According to DFT (r2SCAN), Ca2Zn3Al6 (space group P-62m) has a net magnetic moment of 0.00 μB/atom.

At the DFT (r2SCAN) level, scheelite-type europium(II) molybdate shows a net magnetic moment of 1.17 μB/atom.

At the hybrid DFT (HSE06) level, MgCd4Te5 (space group I-4) shows a calculated band gap of 1.93 eV.

According to AMSET (on r2SCAN's bands), monoclinic Ge3MoO6 (space group C2/c) has a mobility of electrons in the photodiode of 3.4 cm²/(V s) and a mobility of holes in the photodiode of 6.5 cm²/(V s).

According to hybrid DFT (HSE06), monoclinic Ca2Ge3O8 (space group C2/m) has a calculated least direct gap of 5.35 eV and a calculated band gap with spin-orbit coupling of 5.03 eV.

According to r2SCAN's bands fitted to HSE06's (with spin-orbit coupling), orthorhombic Ba2ZnSe3 (space group Pnma) has a band gap of the bands used, in HSE06 with spin-orbit coupling of 2.48 eV.

At the G0W0 from r2SCAN level, rhombohedral Li3Sn4Se8 (space group R-3m) (start: r²SCAN) shows a quasiparticle weight Z at the Fermi level by G0W0 from r2SCAN of 0.676, a narrowing of the bands at the Fermi level by G0W0 from r2SCAN of -6 % and an occupied bandwidth by G0W0 from r2SCAN of 5.85 eV.

At the a learned potential level, Hf3NbAl2C2 (space group P3m1) (pair: Hf Nb) shows a cost of the cheapest exchange of two atoms by a learned potential, in cells that it relaxed and DFT didn't of -0.20 eV and a height of the lowest other order in the smallest cells, or in any if it lies clearly below the crystal, by a learned potential, in cells that it relaxed and DFT didn't of -13 meV per atom.

According to hybrid DFT (HSE06), orthorhombic Cu2FeSiS4 (space group Pmn21) has a calculated band gap of 2.51 eV.

According to DD-RSH-CAM with spin-orbit coupling, chalcopyrite zinc germanium arsenide (space group I-42d) has a calculated band gap of 1.18 eV. Experiment gives it a band gap of 1.16 eV (thermal gap, extrapolated to 0 K, conductivity).

According to DFT (r2SCAN), β-Ti3Au (space group Pm-3n) has a formation energy of -0.39 eV/atom.

According to DFT (r2SCAN), orthorhombic Rh2ZrSi (space group Cmcm) has a redness a* less yellowness b* of -3.4.

At the DFT (r2SCAN) level, CaLaFeTaO6 (space group Pc) shows a bulk modulus of 157 GPa.

At the DFT (r2SCAN) level, MgRuSn2 (space group Cmcm) shows a largest atomic moment of 0.25 μB, a magnetisation of 0.00 T, a size of the spin polarisation at Fermi level of 0.00 % and a lead of parallel spins over the best other order of -8 meV per magnetic atom.

At the DFT (r2SCAN) level, the (100) surface of GaTa4Se8 (space group F-43m) shows a work function of 4.68 eV.

According to DFT (r2SCAN), the (123) surface of Ti6TaRh5 (space group Immm) has a work function of 4.36 eV.